| Formula | Symmetry | System | Functional | Result |
|---|---|---|---|---|
| Ir3Fe | Cmcm | -1% isotropic strain within the (001) plane | PBEsol | density of electronic states g(E) within roughly 0.4 eV on either side of the Fermi level 1.080 states/eV per atom; maximum spin magnetic moment on a single atom 2.236 μB; total energy per atom referenced to zero strain 5.147 meV atom⁻¹; average in-plane stress (tensile positive) -6.159 GPa |
| Ti4Ag3Au5 | Imm2 | - | TPSS | density of electronic states g(E) within roughly 0.4 eV on either side of the Fermi level 0.444 states/eV per atom |
| PtPd2Sn | P4/mmm | - | r2SCAN | density of electronic states g(E) within roughly 0.4 eV on either side of the Fermi level 0.335 states/eV per atom |
| PuB12 | Fm-3m | uniaxial strain ε = +1% along [001] | PBEsol+SOC | density of electronic states g(E) within roughly 0.4 eV on either side of the Fermi level 0.266 states/eV per atom; maximum spin magnetic moment on a single atom 3.773 μB; maximum on-site orbital magnetic moment (absolute value) 1.505 μB |
| Ca2AuZn2Sb3 | P6_3/mmc | P = 0.5 GPa | BEEF-vdW | density of electronic states g(E) within roughly 0.4 eV on either side of the Fermi level 0.126 states/eV per atom |
| W2MoReSe8 | Imm2 | +1% isotropic strain within the (010) plane | optB88-vdW | density of electronic states g(E) within roughly 0.4 eV on either side of the Fermi level 0.252 states/eV per atom |
| FeNi7B4 | Cmm2 | - | HSEsol | density of electronic states g(E) within roughly 0.4 eV on either side of the Fermi level 0.337 states/eV per atom; spin polarisation near the Fermi level -20.34 %; maximum spin magnetic moment on a single atom 3.004 μB |
| Y6Ag4AlGa | C2/m | +2.4% biaxial strain in the (010) plane, other dimensions held | BEEF-vdW | density of electronic states g(E) within roughly 0.4 eV on either side of the Fermi level 0.932 states/eV per atom |
| MnAlSn | P4/nmm | spin-parallel state | r2SCAN | density of electronic states g(E) within roughly 0.4 eV on either side of the Fermi level 0.465 states/eV per atom; spin polarisation near the Fermi level -32.89 %; maximum spin magnetic moment on a single atom 3.320 μB |
| MnFe8Pd3 | Pmmm | - | r2SCAN | density of electronic states g(E) within roughly 0.4 eV on either side of the Fermi level 0.668 states/eV per atom; spin polarisation near the Fermi level -61.98 %; modulus of rigidity (Hill average) 64.04 GPa; Young's modulus (Voigt–Reuss–Hill average) 170.1 GPa; maximum spin magnetic moment on a single atom 3.901 μB; VRH Poisson's ratio 0.328 |
| Sc4PAsBi2 | P2/m | P2/m order with 46% unlike pairs | LDA | density of electronic states g(E) within roughly 0.4 eV on either side of the Fermi level 0.340 states/eV per atom |
| Zr4Ni4Si3Ge | Pm | - | PBEsol | density of electronic states g(E) within roughly 0.4 eV on either side of the Fermi level 0.479 states/eV per atom |